* ZrNb2ReS8 [P3m1]: LDA (remark: doubtful: it includes the strain energy of another functional's geometry) formation energy per atom -1.25 eV/atom
* Ni3Cu2Ga [Cmmm], +3% uniaxial strain along [001]: MACE-MPA-0 (machine-learned potential) volume per atom 11.7 Å3/atom
* Ag3NbS3Se [R3m]: HSE06 computed lowest direct bandgap 2.905 eV, hole conductivity effective mass (directional harmonic mean) 0.738 m_e
* Pb2NiF6 [P-3m1], on the lattice of Ba2NiF6: GGA-PBEsol net spin moment 0.22 Bohr magnetons per atom
* NaLiRaSnTe4 [I-4]: PET-MAD-S 1.6 (machine-learned potential) second-order elastic constant C44 9.12 GPa, ν_H 0.314, longitudinal wave velocity of the polycrystalline aggregate 2.640 km/s, S-wave velocity of the polycrystalline material 1.376 km/s, Debye temperature from elastic wave velocities 137.7 K
* tetragonal ordered Zr0.5Ti0.5O2 [#109], pressurized to 9 GPa: GGA-PBEsol CBM effective mass 1.06 m_e
* monoclinic Hf-Cr compound Hf2Cr [#12]: PET-OMat-S (machine-learned potential) frequency of the lowest Γ-point optical mode (negative values denote imaginary frequencies) 76.06 1/cm
* tetragonal AlAuCuInTe4 [#82], +1.6% biaxial strain in (110), no Poisson relaxation: HSE06 computed lowest direct bandgap 0.648 eV, strain energy 5.478 meV per atom, avg. in-plane stress (+ = tension) 1.750 GPa
* orthorhombic MgPb3Se3Te [#25]: MACE-MPA-0 (machine-learned potential) frequency of the lowest Γ-point optical mode (negative values denote imaginary frequencies) -129.8 1/cm
* hexagonal BP [#194], biaxial ε_∥ = -0.75%, (0001) plane: r²SCAN hole conductivity effective mass (directional harmonic mean) 0.350 m_e
* Ni3Pt5Si4 [C2]: GGA-PBEsol bulk modulus B_0 212 GPa
* Li6Bi2SC4O16 [Fd-3]: HSE06 (remark: doubtful: it includes the strain energy of another functional's geometry) formation energy per atom -1.57 eV/atom